We ran PBEsol+DMFT on neutral interstitial Ar in FeZnSnO$_{4}$ [#74] (periodic cell with 28 atoms) and found that its largest paramagnetic-state d-shell local moment at long times is 3.851 Bohr magnetons and its maximum instantaneous local moment of a d shell is 3.872 Bohr magnetons. We ran HSE06 on a neutral Se vacancy (next to 4 Hg) in CdHg5Se2Te4 [Cm] (36-atom cell) and found that its theoretical widest DOS gap near the Fermi level E$_{F}$ is 0.610 eV and its theoretical gap between the highest occupied and lowest unoccupied levels is 0.610 eV. We ran PBEsol on Ga on the Sb site (4-fold site) in Sr$_{2}$PdCu$_{4}$Sb$_{3}$ [#21] (site fraction 1/9) and found that its substitutional energy is 0.55 eV. We ran r²SCAN on Zn on the Ga site (site 4 of 7) in ordered Ga$_{3.5}$Al$_{0.5}$N$_{3}$As [#156] (site fraction 1/21) and found that its substitutional energy is -0.67 eV. We ran WC on Nb$_{2}$CoAl$_{3}$ (10$\bar{1}$0) [#194] (13.3 Å thick layer) (remark: doubtful: it includes the strain energy of another functional's geometry) and found that its surface formation energy is 2.23 J m⁻². We ran r²SCAN on Ba$_{3}$PbCu$_{4}$Te$_{8}$ [#107] (remark: doubtful: the cell and its end members may not have kept one structure) and found that its formation energy referenced to the P4/nmm phases of BaCuTe$_{2}$ and PbCuTe$_{2}$ is -4.083 meV per atom. We ran SevenNet-l3i5 (machine-learned potential) on SnGe$_{4}$Si [#8] and found that its mean atomic volume is 24.8 Å3/atom. We ran PET-OMat-S (machine-learned potential) on a neutral Cs vacancy in Cs2LuAgCl6 [Fm-3m] (40-atom cell, from the pure elements) and found that its formation energy E$_{f}$ is 3.79 eV. When Ni on the Co site (6-fold site) in Hf$_{4}$Co$_{7}$Ge$_{6}$ [#229] (x_Ni = 14.3%) is calculated with HISS, the electronic density of states near the Fermi level (within about 0.4 eV) is 0.388 states/eV per atom. We ran BLYP on a (010)-oriented slab of Ag$_{2}$PdF$_{4}$ (film thickness ~9 Å, plane indexed on the ordered lattice) and found that its CBM depth below vacuum is 4.32 eV. We ran PBEsol on Pt on the Al site in Ti$_{2}$AlN MAX phase (x_Pt = 25%) and found that its electronic density of states near the Fermi level (within about 0.4 eV) is 0.495 states/eV per atom. We ran r2SCAN+D3(BJ)-ATM on Li on the vanadium site in scheelite-type ScVO$_{4}$ (site fraction 1/10) and found that its total spin moment per cell is 4 Bohr magnetons and its largest on-site spin moment is 0.751 Bohr magnetons. We ran r²SCAN on neutral interstitial H in KLiRhF$_{6}$ [#149] (periodic cell with 27 atoms) and found that its total spin moment per cell is 2 Bohr magnetons and its largest on-site spin moment is 0.568 Bohr magnetons. We ran r²SCAN on Ru$_{3}$Rh$_{3}$Co (11$\bar{2}$0) [#160] (6.6 Å thick layer) and found that its work function Φ is 4.39 eV. We ran r²SCAN on La$_{5}$YNi$_{4}$Au$_{4}$ [#2] and found that its mean interatomic distance between yttrium and its 8 nearest neighbouring atoms is 3.114 Å. When Ba$_{2}$MgB$_{2}$S$_{6}$ [#12] is calculated with rSCAN (remark: doubtful: it includes the strain energy of another functional's geometry), the ΔH$_{f}$ is -1.47 eV/atom. When a neutral Rh-site vacancy in RhCo$_{5}$Pt$_{2}$ [#139] (periodic cell with 32 atoms) is calculated with r2SCAN+rVV10, the electronic density of states near the Fermi level (within about 0.4 eV) is 0.817 states/eV per atom, the spin polarization near the Fermi level is -65.87 %, the total spin moment per cell is 47.26 Bohr magnetons and the largest on-site spin moment is 2.197 Bohr magnetons. When Ge on the P site (site 4 of 4) in InGa$_{6}$P$_{7}$ [#1] (site fraction 1/21) is calculated with LDA (remark: doubtful: it includes the strain energy of another functional's geometry), the substitutional energy is 1.55 eV. We ran LDA on Fe substituting for Ni (site 3 of 4) in Pt3Ni4 [R3m] (25% Fe) and found that its electronic density of states near the Fermi level (within about 0.4 eV) is 1.388 states/eV per atom, its spin polarization near the Fermi level is -37.37 %, its total spin moment per cell is 5.283 Bohr magnetons and its largest on-site spin moment is 2.611 Bohr magnetons. We ran PET-OMat-S (machine-learned potential) on neutral interstitial H in Ti$_{6}$CoGa$_{2}$ [#189] (27-atom supercell, elemental reference states) and found that its formation energy E$_{f}$ is -0.62 eV. When neutral antisite S on the Mo sublattice in a sheet of ordered W$_{0.5}$Mo$_{0.5}$S$_{2}$ (periodic cell with 24 atoms) is calculated with HSE06, the CBM depth below vacuum is 4.87 eV. When Zn on the In site (site 2 of 2) in ε-InSe [#187] (site fraction 1/16) is calculated with rVV10 (remark: doubtful: the moment doesn't fit the electron count, so bands are partly filled on this k-mesh), the total spin moment per cell is 0.547 Bohr magnetons and the largest on-site spin moment is 0.036 Bohr magnetons. We ran r²SCAN on Ag substituting for Ru (site 1 of 2) in Ru2IrCo3 [Amm2] (1 in 12) and found that its substitutional energy is 1.11 eV. When a neutral Pt vacancy in Pt3Ag5 [R-3m] (32-atom cell, Pt-rich) is calculated with r²SCAN, the formation energy E$_{f}$ is 1.50 eV. We ran HSE06 on YScN$_{2}$ (10$\bar{1}$0) [#166] (3.8 Å thick layer) and found that its theoretical minimum vertical band gap is 2.797 eV. We ran rVV10 on a two-dimensional structure of NbWSSe$_{3}$ [#31] (layer count 4) and found that its theoretical energy band gap is 0.00 eV. We ran vdW-DF3-opt1 on MoIr$_{4}$Cu$_{3}$Al$_{4}$ (100) [#5] (4.1 Å thick layer) and found that its electronic density of states near the Fermi level (within about 0.2 eV) is 0.798 states/eV per atom. We ran PBEsol+DMFT on Fe$_{3}$Pt$_{2}$Ni [#123] and found that its largest paramagnetic-state d-shell local moment at long times is 2.463 Bohr magnetons and its maximum instantaneous local moment of a d shell is 2.737 Bohr magnetons. When SrPd$_{2}$Sb [#62] is calculated with PET-OMat-S (machine-learned potential), the ΔH$_{f}$ is -0.77 eV/atom. We ran PBEsol on PtNi$_{2}$Cu$_{3}$Al$_{6}$ [#99] and found that its electronic density of states near the Fermi level (within about 0.4 eV) is 0.261 states/eV per atom. We ran PBEsol on Y$_{2}$SbTe [#123] and found that its lowest Γ-point phonon frequency excluding acoustic modes (imaginary reported as negative) is 54.28 cm^-1. We ran r²SCAN on Lu6Al2N [Fm-3m] and found that its mean atomic volume is 22.1 Å3/atom.